[DFT-r2SCAN] hexagonal scandium titanium niobium boride ScTiNbB6 in #183: ħω_p (r²SCAN) = 2.76 eV, electrical resistivity of a square nanowire 8 nm wide at 300 K (r2SCAN) = 42.6 μΩ cm, phonon-limited resistivity at 77 K from the Ziman formula (r2SCAN) = 0.59 μΩ cm, Drude momentum relaxation time at T = 300 K calculated with r²SCAN = 45.4 fs, temperature coefficient of the phonon-limited resistivity at 300 K in r2SCAN = 0.532 % per K, ratio of the largest to the smallest principal resistivity calculated with r2SCAN = 1.02
[the bands' velocities (r2SCAN, with PBEsol's spin-orbit correction)] LaTh2H6 in I4/mmm, spin-orbit: if heavy: ħω_p (r²SCAN) = 3.25 eV
[DFT-r2SCAN] rhombohedral titanium silver carbide Ti4Ag9C3 in #166: ħω_p (r²SCAN) = 4.56 eV, electrical resistivity of a square nanowire 8 nm wide at 300 K (r2SCAN) = 15.2 μΩ cm, phonon-limited resistivity at 77 K from the Ziman formula (r2SCAN) = 1.64 μΩ cm, Drude momentum relaxation time at T = 300 K calculated with r²SCAN = 21.3 fs, temperature coefficient of the phonon-limited resistivity at 300 K in r2SCAN = 0.388 % per K, maximum-to-minimum directional resistivity ratio = 17.84
[DFT-r2SCAN] orthorhombic zinc titanium nitride ZnTi6N4 in #63: ħω_p (r²SCAN) = 2.69 eV, electrical resistivity of a square nanowire 8 nm wide at 300 K (r2SCAN) = 57.3 μΩ cm, phonon-limited resistivity at 77 K from the Ziman formula (r2SCAN) = 4.19 μΩ cm, Drude relaxation time at 300 K = 12.0 fs, temperature coefficient of the phonon-limited resistivity at 300 K in r2SCAN = 0.442 % per K, ratio of the largest to the smallest principal resistivity calculated with r2SCAN = 2.35
[the bands' velocities (r2SCAN, with PBEsol's spin-orbit correction)] TaIr2 in I41/amd, spin-orbit: if heavy: ħω_p (r²SCAN) = 3.05 eV
[DFT-r2SCAN] orthorhombic Cu4SeTe5 in #59: ħω_p (r²SCAN) = 3.16 eV, electrical resistivity of a square nanowire 8 nm wide at 300 K (r2SCAN) = 66.7 μΩ cm, phonon-limited resistivity at 77 K from the Ziman formula (r2SCAN) = 17.50 μΩ cm, Drude momentum relaxation time at T = 300 K calculated with r²SCAN = 6.2 fs, temperature coefficient of the phonon-limited resistivity at 300 K in r2SCAN = 0.342 % per K, ratio of the largest to the smallest principal resistivity calculated with r2SCAN = 2.30
[the bands' velocities (r2SCAN, with PBEsol's spin-orbit correction)] rhombohedral scandium tin telluride Sc2SnTe in #166, spin-orbit: if heavy: ħω_p (r²SCAN) = 2.41 eV
[DFT-r2SCAN] orthorhombic neodymium rhenium carbide Nd2ReC2 in #62: ħω_p (r²SCAN) = 2.42 eV, electrical resistivity of a square nanowire 8 nm wide at 300 K (r2SCAN) = 74.3 μΩ cm, phonon-limited resistivity at 77 K from the Ziman formula (r2SCAN) = 11.42 μΩ cm, Drude momentum relaxation time at T = 300 K calculated with r²SCAN = 12.5 fs, relative temperature coefficient of the electron-phonon resistivity, d(ln ρ)/dT, at 300 K = 0.378 % per K, ratio of the largest to the smallest principal resistivity calculated with r2SCAN = 2.35
[the bands' velocities (r2SCAN, with PBEsol's spin-orbit correction)] tetragonal HfTa4WGa4 intermetallic in #83, spin-orbit: if heavy: ħω_p (r²SCAN) = 3.40 eV
[the bands' velocities (r2SCAN, with PBEsol's spin-orbit correction)] tetragonal AsSiTa in #129, spin-orbit: if heavy: ħω_p (r²SCAN) = 2.22 eV
[DFT-r2SCAN] tetragonal lithium copper antimonide LiCuSb in #129: ħω_p (r²SCAN) = 5.45 eV, electrical resistivity of a square nanowire 8 nm wide at 300 K (r2SCAN) = 24.9 μΩ cm, phonon-limited resistivity at 77 K from the Ziman formula (r2SCAN) = 2.61 μΩ cm, Drude momentum relaxation time at T = 300 K calculated with r²SCAN = 11.6 fs, temperature coefficient of the phonon-limited resistivity at 300 K in r2SCAN = 0.356 % per K, ratio of the largest to the smallest principal resistivity calculated with r2SCAN = 2.04
[the bands' velocities (r2SCAN, with PBEsol's spin-orbit correction)] Cu4TeS3 in I-42m, spin-orbit: if heavy: ħω_p (r²SCAN) = 3.50 eV